Calculated properties

optB86b-vdW predicts that RuCoNi2 (R-3m) has a DOS within ~0.2 eV of EF of 1.374 states/eV per atom, an average Fermi velocity of 2.820 10⁵ m/s, a spin polarization around the Fermi energy of -34.32 % and a maximum site-projected spin moment of 1.636 μB.
r2SCAN+rVV10 gives the CaFeCoC2 (100) surface (I-4m2) (thickness t = 10.2 Å) (remark: doubtful: it includes the strain energy of another functional's geometry) a surface energy of 2.4 J m-2.
HSEsol gives a (001) film of Ba4PtP (about 10 Å thick (on the ordered crystal's own axes), with Rh for the outermost Pt) a DOS within ~0.2 eV of EF of 0.343 states/eV per atom, a spin polarization around the Fermi energy of 13.96 % and a maximum site-projected spin moment of 0.022 μB.
HSE06 predicts that a V_Pt^× center in PtPd2Cu9 (P4/mmm) (cell size N_atoms = 48) has a DOS within ~0.4 eV of EF of 0.243 states/eV per atom.